Ag2GeSeTe3Zn (Cm, no. 8) by PBEsol (remark: without LO-TO splitting) => ω_max(Γ) 230 cm^-1
CsCaCO3F (P-6m2) by PBEsol (remark: without LO-TO splitting) => ω_max(Γ) 1459 cm^-1
HfPd5 (Cmmm, no. 65) by r2SCAN (remark: without LO-TO splitting) => ω_max(Γ) 201 cm^-1
AgHf2LiPd2 (Amm2, no. 38) by HSE06 (remark: without LO-TO splitting) => ω_max(Γ) 469 cm^-1